Simulation summary

Calculations on MoReS3Se (P3m1, no. 156) (+1% (0001) biaxial strain) with DFT-LDA yield a DOS near EF (about ±0.2 eV) of 0.451 states/eV per atom.
With GGA-PBE, we obtain for L12 ScPt3 (Pm-3m) a DOS near EF (about ±0.2 eV) of 0.709 states/eV per atom and an average electron speed at the Fermi level of 3.773 10⁵ m/s.
Calculations on hcp Co (P63/mmc) with GGA-PBEsol yield a DOS near EF (about ±0.2 eV) of 0.846 states/eV per atom, a spin polarization P close to the Fermi level of -61.35 % and a largest local spin magnetic moment μ_spin of 1.646 Bohr magnetons. In the lab, it shows an ordered moment of 1.72 μB (for Co, 0 K, neutron diffraction).
Calculations on GeSi3C3Sn (Pm) (at 5 GPa) with DFT-LDA yield a DOS near EF (about ±0.2 eV) of 0.106 states/eV per atom.